Computed values

Compound	Symmetry	Functional	Formation energy [eV/atom]
K<sub>2</sub>ZnZrS<sub>4</sub>	#10	hybrid DFT (HSE06)	-1.38